{"compound": "Co₄V₂Si₃Ge", "space_group": "Amm2, No. 38", "method": "DFT (r2SCAN)", "E_form [eV per atom]": -0.18}
{"compound": "Zr3Sn2S3Se7", "space_group": "P3m1", "method": "rev-vdW-DF2", "E_form [eV per atom]": -1.05}
{"compound": "Hf₄TiW", "space_group": "Amm2, No. 38", "method": "DFT (PBEsol)", "E_form [eV per atom]": 0.10}
{"compound": "BiAsSe₂Te", "space_group": "R3̄m, No. 166", "method": "mBEEF", "remark": "doubtful: it includes the strain energy of another functional's geometry", "E_form [eV per atom]": -0.08}
{"compound": "Mo₃Rh₄Ir", "space_group": "Cmm2, No. 35", "method": "vdW-DF-cx", "remark": "doubtful: it includes the strain energy of another functional's geometry", "E_form [eV per atom]": -0.14}
{"compound": "CdPb4SSe4", "space_group": "I4/m", "method": "DFT (PBEsol)", "E_form [eV per atom]": -0.52}
{"compound": "CaZnPH", "space_group": "P6₃mc, No. 186", "method": "WC", "remark": "doubtful: it includes the strain energy of another functional's geometry", "E_form [eV per atom]": -0.76}
{"compound": "Ba₄Cu₂S₅O", "space_group": "C2/m, No. 12", "method": "hybrid DFT (HSE06)", "remark": "doubtful: it includes the strain energy of another functional's geometry", "E_form [eV per atom]": -1.60}
{"compound": "MnV₂S₆", "space_group": "C2/m, No. 12", "method": "DFT (LDA)", "remark": "doubtful: it includes the strain energy of another functional's geometry", "E_form [eV per atom]": -0.93}
{"compound": "Pt₇In₃", "space_group": "C2/m, No. 12", "method": "AM05", "remark": "doubtful: it includes the strain energy of another functional's geometry", "E_form [eV per atom]": -0.37}
{"compound": "FeCoZn", "space_group": "P3m1, No. 156", "method": "PET-OMat-S (machine-learned potential)", "E_form [eV per atom]": 0.03}
{"compound": "HfMnRhCo", "space_group": "F4̄3m, No. 216", "method": "OFR2", "E_form [eV per atom]": -0.46}
{"compound": "BaNbS3", "space_group": "Pm-3m", "method": "PET-MAD-S 1.6 (machine-learned potential)", "E_form [eV per atom]": -1.72}
{"compound": "Cs₂ThBr₆", "space_group": "Fm3̄m, No. 225", "method": "DFT (PBEsol)", "E_form [eV per atom]": -1.98}
{"compound": "Sb₄Al₃PAs₆", "space_group": "R3m, No. 160", "method": "DFT (LDA)", "remark": "doubtful: it includes the strain energy of another functional's geometry", "E_form [eV per atom]": 0.03}
{"compound": "KLaHf₂O₆", "space_group": "Amm2, No. 38", "method": "DFT (LDA)", "remark": "doubtful: it includes the strain energy of another functional's geometry", "E_form [eV per atom]": -3.61}
{"compound": "GeSn11", "space_group": "P31m", "method": "DFT (PBEsol)", "E_form [eV per atom]": 0.02}
{"compound": "Sc₆Si₂BC", "space_group": "C2/m, No. 12", "method": "PET-OMat-S (machine-learned potential)", "E_form [eV per atom]": -0.53}
{"compound": "hexagonal LiO", "space_group": "P63/mmc", "system": "started as P63/mmc", "method": "DFT (PBEsol)", "E_form [eV per atom]": -1.46, "experiment": "formation enthalpy -632.62 kJ/mol for Li2O2 (hexagonal, 298 K)"}
{"compound": "V5Zn2Al", "space_group": "I4/mmm", "method": "DFT (r2SCAN)", "E_form [eV per atom]": -0.11}
{"compound": "V₃WC₄", "space_group": "P4/mmm, No. 123", "method": "MACE-MPA-0 (machine-learned potential)", "E_form [eV per atom]": -0.31}
{"compound": "MnPd₃Cu₄", "space_group": "Immm, No. 71", "method": "BEEF-vdW", "remark": "doubtful: it includes the strain energy of another functional's geometry", "E_form [eV per atom]": -0.15}
{"compound": "W₅AlN₆", "space_group": "P3m1, No. 156", "method": "DFT (r2SCAN)", "remark": "doubtful: two programs disagree under PBEsol", "E_form [eV per atom]": -0.34}
{"compound": "CdGe₃Se₂Te₂", "space_group": "R3m, No. 160", "method": "DFT (PBEsol)", "E_form [eV per atom]": -0.20}